Computed values

compound; system; theory; remark; result
α-quartz SiO2(0001) with Si–O–Si bridges closing the surface and no hydroxyls; "Cl atom (in Cl3Hf; bonded to Hf; Cl-Hf 2.30 Å; one of 2 alike) of the adsorbed product of the step HfCl4 → HfCl3* + Cl*, coverage 0.70 per nm²"; r²SCAN ΔSCF on r²SCAN+rVV10 geometries; "not checked against measurements; the product may have lower forms"; "ΔBE(Cl 2p3/2) vs. Cl bonded to Hf in HfCl4(g) -1.57 eV; Cl 2p3/2 CLS in the initial-state approximation, relative to Cl bonded to Hf in isolated HfCl4 molecules -0.83 eV; core-hole screening part of the Cl 2p3/2 CLS relative to Cl bonded to Hf in an isolated HfCl4 molecule -0.74 eV"
(010) β-Ga2O3 hydroxylated to 5.8 bridging and 5.8 terminal OH/nm²; "Ga atom (in C4H10Ga; bonded to 2 C, and to 2 O of the surface) of the adsorbed product of the step O-H* + GaEt3 → O-GaEt2* + C2H6, coverage 0.73 per nm²"; PBEsol ΔSCF on r²SCAN+rVV10 geometries; "not checked against measurements; the product may have lower forms"; Ga 2p3/2 BE shift relative to Ga with 3 C neighbors in free GaEt3 molecules -0.85 eV